Calculated properties

compound; system; theory; remark; energy of reaction with all species adsorbed separately [eV]
the reaction IrF4* → IrF3* + F* on Ir(100); -; rev-vdW-DF2; this method puts whole depositions too far uphill; -0.75
reaction Ru(CH3C(CH)CHC(CH2)CH3)* → Ru* + CH3C(CH)CHC(CH2)CH3* on Ru(10-15) precovered with 13.3 O per nm²; slab cell with a surface area of 1.35 nm²; r2SCAN+rVV10//rev-vdW-DF2; "this method puts whole depositions too far uphill; the layer rearranges into a higher form than its reference, and a lower one may exist; the search may have missed a lower arrangement of the layer"; 0.47
reaction RhCp(CO)2* + O* → Rh(CO)2* + cyclo[CH(O)CHCHCHCH]* on Rh(100); -; r2SCAN+rVV10//rev-vdW-DF2; "this method puts whole depositions too far uphill; an adsorbate's ring lies on the surface, and has nearly left its metal"; 0.02
splitting of chemisorbed CH2N into adsorbed CH2 and a nitrogen adatom on Al-terminated NiAl(100); -; optB88-vdW//rev-vdW-DF2; not checked against measurements; -1.10